Simulation summary

According to HSE06 (partly with r2SCAN force constants) + T-matrix, an I substitutional on As in GaAs (net charge +2 e) (remark: not checked against measurements; the defect's scattering is probably a little low; a charged defect's resonance can depend on the cell's size) has a lowest resonant phonon-scattering frequency (sharp or broad, from the scattering phase shifts) of 3.5 THz.